First-principles data

Calculations on a regular Si-O bond near the interface of nitrided SiO2 on 4H-SiC(11-20) (0.7 Å into the amorphous SiO2 from interface 1, total charge 0, reaction: Si-O + H2 → Si-H + H-O) with RPBE (remark: one path at one site in one model; not checked against measurements) yield an energy barrier from the initial state to the transition state of 2.29 eV, a reverse reaction barrier of 0.48 eV and a reaction energy, ΔE of 1.81 eV.
With RPBE, we obtain for a defect-free Si-O bonding site near the interface of an a-SiO2 film on a-InGaZnO4 (model 2) (2.1 Å into the amorphous SiO2 from interface 1, total charge 0, reaction: Si-O + NH3 → Si-NH2 + H-O) (remark: one path at one site in one model; may include a change elsewhere in the stack; not checked against measurements) an energy barrier from the initial state to the transition state of 1.80 eV, a reverse reaction barrier of 1.23 eV and a reaction energy, ΔE of 0.57 eV.
With HISS, we obtain for a Si dangling bond (backed by three Si, a model of the Pb1 centre) near the interface of interface between SiO2 and Si(001) (0.6 Å into the Si from interface 2, total charge 0, reaction: Si-H + H2O → Si-OH + H2) (remark: one path at one site in one model; not checked against measurements) an energy barrier from the initial state to the transition state of 1.64 eV.
With r2SCAN+rVV10, we obtain for a Si dangling bond (backed by three Si) near the interface of SiO2 on Si0.75Ge0.25(001) strained to Si (0.8 Å into the Si0.75Ge0.25 from interface 2, total charge 0, reaction: Si-H + H2O → Si-OH + H2) (remark: one path at one site in one model; not checked against measurements) an energy barrier from the initial state to the transition state of 1.21 eV, a reverse reaction barrier of 1.41 eV and a reaction energy, ΔE of -0.19 eV.
With r2SCAN meta-GGA, we obtain for V_O near the a-Al2O3/a-InGaZnO4 interface (1.6 Å into the amorphous InGaZnO4 from interface 2, total charge 0, reaction: the O vacancy + H2 → 2 H on its cations) (remark: one path at one site in one model; not checked against measurements) an energy barrier from the initial state to the transition state of 1.19 eV, a reverse reaction barrier of 0.94 eV and a reaction energy, ΔE of 0.25 eV.
With r2SCAN meta-GGA, we obtain for a Si dangling bond (backed by three Si, a centre of the Pb family) near the interface of interface between Si4O5N2 and Si(001) (0.9 Å into the Si from interface 1, total charge 0, reaction: Si-H → bare Si + H in a nearby bond) (remark: one path at one site in one model; the same calculation in HSE06 missed its lab check) an energy barrier from the initial state to the transition state of 2.44 eV, a reverse reaction barrier of 0.53 eV and a reaction energy, ΔE of 1.91 eV.
With HISS, we obtain for an As DB with one Al, one Ga and one In back bond near the Al2O3/As-terminated In0.5Ga0.5As(001) interface (1.1 Å into the In0.5Ga0.5As from interface 1, the upper As-terminated (001) face of In0.5Ga0.5As against Al2O3, total charge 0, reaction: As• + H2 → As-H + H) (remark: one path at one site in one model; the released atom ends up bonded, not free; more than one step, with one saddle converged; not checked against measurements) an energy barrier from the initial state to the transition state of 0.91 eV and a reverse reaction barrier of 1.29 eV.
With HSE06 hybrid DFT, we obtain for a •N=Si2 center near the Si3N4 interface with polar GaN surfaces (5.5 Å into the amorphous Si3N4 from interface 1, the Ga face, (0001), of GaN against Si3N4, total charge 0, reaction: N• + H2 → N-H + H) (remark: one path at one site in one model; an end point may not be fully relaxed; more than one step, with one saddle converged; not checked against measurements) an energy barrier from the initial state to the transition state of 0.06 eV.
Calculations on a Ge dangling bond back-bonded to three Ge atoms near the Al2O3/Ge(001) interface (0.6 Å into the Ge from interface 2, the lower (001) face of Ge against Al2O3, total charge +1, reaction: Ge-H + H on an anion → bare Ge + H2) with r2SCAN meta-GGA (remark: one path at one site in one model; a doubtful saddle; no saddle lies above both ends; the reactants have a lower arrangement; a lower spin state wasn't relaxed; not checked against measurements) yield an energy barrier from the initial state to the transition state of 1.89 eV.
Calculations on a regular Hf-O bond near the interface of amorphous HfO2 on amorphous InGa3Zn2O8 (3.0 Å into the amorphous HfO2 from interface 1, total charge 0, reaction: Hf-O + H2O → Hf-OH + H-O) with RPBE (remark: one path at one site in one model; a route with other bond changes is lower; may include a change elsewhere in the stack; the reactants have a lower arrangement; not checked against measurements) yield an energy barrier from the initial state to the transition state of 1.28 eV.
Calculations on an N vacancy near the interface of Al2O3 on GaN(0001) (4.1 Å into the GaN from interface 1, the Ga face, (0001), of GaN against Al2O3, total charge +2, reaction: H in the N vacancy → the vacancy + H on a nearby anion) with HSE06 hybrid DFT (remark: one path at one site in one model; not checked against measurements) yield an energy barrier from the initial state to the transition state of 2.32 eV.
Calculations on Si DB with Si_2O backbonding near the interface of HfO2/SiO2/Si(001) (0.6 Å into the Si from interface 1, the upper (001) face of Si against SiO2, total charge 0, reaction: Si• + H2O → Si-OH + H) with r2SCAN meta-GGA (remark: one path at one site in one model; the released atom ends up bonded, not free; an end point may not be fully relaxed; not checked against measurements) yield an energy barrier from the initial state to the transition state of 2.00 eV, a reverse reaction barrier of 0.67 eV and a reaction energy, ΔE of 1.32 eV.